With RPBE on r2SCAN geometries, we obtain for Ge_W substitutional defect in amorphous W2C (avg. over sites) (remark: not checked against measurements; a learned potential made the glass; some hops differ from the host atom's; only 2 sites gave a value; sites were chosen for an easy hop of the host's atom) an Eb(solute–V_W), neighbouring pair, positive for attraction of -0.62 eV and a vacancy-hop activation energy relative to W self-diffusion (migration barrier difference minus binding energy) of 0.03 eV.

With r²SCAN, we obtain for K_W substitutional defect in amorphous WSi2 (avg. over sites) (remark: not checked against measurements; a learned potential made the glass; some hops differ from the host atom's; only 2 sites gave a value; sites were chosen for an easy hop of the host's atom) an Eb(solute–V_W), neighbouring pair, positive for attraction of 2.56 eV.

Calculations on Pt on W's site in amorphous W4N (mean over sites) with r²SCAN (remark: not checked against measurements; a learned potential made the glass; some hops don't start from their lowest state; sites were chosen for an easy hop of the host's atom) yield an Eb(solute–V_W), neighbouring pair, positive for attraction of 0.22 eV, a vacancy-mediated migration barrier into an adjacent W vacancy of 0.76 eV and a vacancy-hop activation energy relative to W self-diffusion (migration barrier difference minus binding energy) of -0.33 eV.

With PBEsol on r2SCAN geometries, we obtain for W-site V in amorphous W39Si23N38 (avg. over sites) (remark: not checked against measurements; a learned potential made the glass; sites were chosen for an easy hop of the host's atom) an Eb(solute–V_W), neighbouring pair, positive for attraction of -0.21 eV, a vacancy-mediated migration barrier into an adjacent W vacancy of 1.02 eV and a vacancy-hop activation energy relative to W self-diffusion (migration barrier difference minus binding energy) of -0.20 eV.

Calculations on Bi on W's site in amorphous Ta40W35Si25 (mean over sites) with r²SCAN (remark: not checked against measurements; a learned potential made the glass; some hops differ from the host atom's; only 1 site gave a value; sites were chosen for an easy hop of the host's atom) yield an Eb(solute–V_W), neighbouring pair, positive for attraction of 0.38 eV and a vacancy-hop activation energy relative to W self-diffusion (migration barrier difference minus binding energy) of -2.96 eV.

With r²SCAN, we obtain for Sb on W's site in amorphous W2C (mean over sites) (remark: not checked against measurements; a learned potential made the glass; some hops differ from the host atom's; only 2 sites gave a value; sites were chosen for an easy hop of the host's atom) an Eb(solute–V_W), neighbouring pair, positive for attraction of 0.06 eV.

Calculations on Pt_W substitutional defect in amorphous W39Si23N38 (avg. over sites) with PBEsol on r2SCAN geometries (remark: not checked against measurements; a learned potential made the glass; only 2 sites gave a value; sites were chosen for an easy hop of the host's atom) yield an Eb(solute–V_W), neighbouring pair, positive for attraction of 0.05 eV and a vacancy-hop activation energy relative to W self-diffusion (migration barrier difference minus binding energy) of -0.26 eV.